1. clean W(110) surface, reaction Hf(NO3)4 → HfN4O12* (with its ring open) at a full inhibitor layer of acetic acid (bound by AcOH → C2H3O2* + ½ H2; 7.4 per nm²), simulation cell cross-section 1.48 nm²: r2SCAN+rVV10 (remark: not checked against measurements; its electronic state is in doubt; other bonds change too; the inhibitors move aside, over an unknown barrier; the top may be a constrained point on the way into the layer) apparent activation energy relative to the separated reactants 0.56 eV
2. OH-terminated amorphous SiO2 (4.1 OH nm⁻²), reaction O-[C3H9Si]* + Cu(dmap)2 → O-Cu(dmap)* + [C3H9Si]dmap (Cu(dmap)2 = bis(1-dimethylamino-2-propoxo)copper) at a full inhibitor layer of (dimethylamino)trimethylsilane (bound by SiMe3(NMe2) + H* → SiC3H9* + C2H7N; 2.8 per nm²), simulation cell cross-section 1.45 nm²: r2SCAN+rVV10 (remark: not checked against measurements; an unconfirmed saddle; crowded by its periodic images; one patch of a glass that a learned potential made; the slab has a lower form) barrier height measured from the adsorbed state 2.37 eV
3. amorphous HfO2 with 6.7 OH per nm², reaction O-H* + Hf(NMe2)4 → O-Hf(NMe2)3* + HNMe2 (Hf(NMe2)4 = tetrakis(dimethylamido)hafnium) at a full inhibitor layer of 1-hexyne (bound by BuCCH + OH* → C6H9* + H2O; 5.0 per nm²), 1.19 nm² cell, gas at 10 Pa: transition-state theory on rev-vdW-DF2//r2SCAN+rVV10 (remark: not checked against measurements; from a constrained structure, not a true saddle; one patch of a glass that a learned potential made; with estimated vibrations) log10 k_fwd (k_fwd in s⁻¹, adsorbed reactant) at 250 °C -46.0
4. clean TiN(100), tricarbonyl(trimethylenemethane)ruthenium adsorbed on a full inhibitor layer of diethyl sulfide (bound by Et2S → C2H5S* + C2H5*; 2.2 per nm²), less one molecule per cell,, simulation cell cross-section 1.78 nm²: r2SCAN+rVV10 shortest oxygen–titanium distance, from the molecule to the surface 2.36 Å, height of the precursor's Ru relative to the undisturbed layer's topmost non-H atom 1.1 Å, net Bader charge on the adsorbed molecule -0.06 e
5. bare Co(0001), reaction [C4H9O3P]H* + MoO2Cl2 → [C4H9O3P]MoOCl2(OH)* at a full inhibitor layer of butylphosphonic acid (bound by BuPO3H2 → PC4H10O3* + ½ H2; 5.4 per nm²), 1.47 nm² cell, gas at 10 Pa: transition-state theory on optB88-vdW//r2SCAN+rVV10 (remark: not checked against measurements; a higher saddle may lie on the way; an unconfirmed saddle; the product can fall back, so it assumes a further step that takes 1 s; with estimated vibrations) log10 of the net turnover frequency in s⁻¹ at 250 °C, neglecting competing reactions -35.1, log10 of the net turnover frequency in s⁻¹ at 400 °C, neglecting competing reactions -30.3, log10 of the net turnover frequency in s⁻¹ at 550 °C, neglecting competing reactions -27.2
6. clean Cu(111) surface, hydridodimethylaluminium adsorbed on a full inhibitor layer of butanethiol (bound by BuSH → C4H9S* + ½ H2; 6.1 per nm²), simulation cell cross-section 1.48 nm²: r2SCAN+rVV10 closest Al···C contact, Al of the molecule to C of an inhibitor 2.91 Å, height of the precursor's Al relative to the undisturbed layer's topmost non-H atom 2.7 Å, net Bader charge on the adsorbed molecule 0.01 e
7. bare Ru(0001), bis(cyclopentadienyl)dimethylhafnium adsorbed on a full inhibitor layer of butanethiol (bound by BuSH → C4H9S* + ½ H2; 5.7 per nm²), 1.57 nm² cell, gas at 10 Pa: transition-state theory on optB88-vdW//r2SCAN+rVV10 (remark: not checked against measurements; with estimated vibrations) lg θ_eq for molecular adsorption at 250 °C, with no reactions considered -7.8
8. wurtzite CoO(0001) with 5.7 bridging OH per nm² (a model of native cobalt oxide), bis(ethylcyclopentadienyl)ruthenium adsorbed on a full inhibitor layer of butylphosphonic acid (bound by BuPO3H2 → PC4H10O3* + H*; 2.8 per nm²), A = 1.40 nm², P = 10 Pa: transition-state theory on HSE06-D3(BJ)//r2SCAN+rVV10 (remark: not checked against measurements; with estimated vibrations) lg θ_eq for molecular adsorption at 250 °C, with no reactions considered -5.9